First-principles data

CaAsO<sub>3</sub> (space group Fm-3m) | SevenNet-l3i5 (machine-learned potential) | elastic constant C11: 262.4 GPa | elastic constant C12: 101.7 GPa | elastic constant C44: -210.8 GPa
NbSi<sub>2</sub>C<sub>2</sub>Sn (space group P3m1) | PET-OMAD-S (machine-learned potential) | elastic constant C11: 154.6 GPa | elastic constant C12: 158.6 GPa | elastic constant C13: 85.80 GPa | elastic constant C33: 384.0 GPa | elastic constant C44: -375.0 GPa
lanthanum scandium oxide (LaScO<sub>3</sub>) (space group P3m1) | PBEsol (remark: doubtful: the cell is unstable against strain in DFT) | elastic constant C11: 201.9 GPa | elastic constant C12: 157.4 GPa | elastic constant C13: 83.59 GPa | elastic constant C33: 142.2 GPa | elastic constant C44: 66.85 GPa
NaHgAs<sub>3</sub>O<sub>6</sub> (space group R3) | MACE-MPA-0 (machine-learned potential) | elastic constant C11: 17.72 GPa | elastic constant C12: 20.48 GPa | elastic constant C13: 11.28 GPa | elastic constant C33: 46.00 GPa | elastic constant C44: -3.73 GPa
LaAl<sub>2</sub>BO<sub>6</sub> (space group R32) | MACE-MPA-0 (machine-learned potential) | elastic constant C11: 190.9 GPa | elastic constant C12: 237.8 GPa | elastic constant C13: 36.10 GPa | elastic constant C33: 264.9 GPa | elastic constant C44: -22.37 GPa
ordered Ta<sub>0.5</sub>Nb<sub>0.5</sub>N (space group P3m1) | PET-OMat-S (machine-learned potential) | elastic constant C11: 217.1 GPa | elastic constant C12: 194.3 GPa | elastic constant C13: 195.3 GPa | elastic constant C33: 444.3 GPa | elastic constant C44: -75.14 GPa
HgClI (space group P-4m2) | PET-OMat-S+D3(BJ) (machine-learned potential) | elastic constant C11: 34.16 GPa | elastic constant C12: 9.52 GPa | elastic constant C13: 13.86 GPa | elastic constant C33: 14.58 GPa | elastic constant C44: -2.92 GPa
ordered V<sub>3</sub>Sn<sub>0.5</sub>Ge<sub>0.5</sub> (space group P-6m2) | PET-OMAD-S (machine-learned potential) | elastic constant C11: -513.1 GPa | elastic constant C12: 897.4 GPa | elastic constant C13: 103.5 GPa | elastic constant C33: 310.0 GPa | elastic constant C44: -27.03 GPa